compound; case; method; remark; lower limit of the common logarithm of the W(110)-to-HfO2 uptake-rate ratio at 150 °C; upper limit of the common logarithm of the uptake rate on W(110) divided by that on HfO2, 150 °C
bare W(110) versus amorphous HfO2 with 6.7 OH per nm²; "initial uptake of tetrakis(dimethylamido)hafnium after the inhibitor (diethylamino)trimethylsilane (100 Pa; a full layer wherever it stays), precursor at 10 Pa"; transition-state theory on r2SCAN+rVV10 (no better than guessing on published processes); "this method missed its lab check on sticking probabilities; first steps on ideal surfaces, not a film's selectivity; one patch of a glass that a learned potential made; the limits are for a further step that takes 1 s or no time; this approach missed its lab check on selectivity; uptake on W(110) may be too high"; -12.4; 0.6